compound & symmetry & case & functional & remark & S$_F$, summed over both spins [Å⁻²] & average Fermi velocity [×10⁵ m/s] & g(E$_F$), electronic density of states per atom at the Fermi level [states/(eV atom)] \\
\hline
orthorhombic Sc$_3$OsC$_4$ & No. 71 & - & LAK & not checked against measurements; the lattice has imaginary phonons at 295 K in one or more functionals & 16.6 & 4.79 & 0.260 \\
orthorhombic Lu$_2$Ni$_2$In & No. 65 & axes labelled so that a is shorter than b & DFT-PBEsol & not checked against measurements & 23.3 & 5.81 & 0.500 \\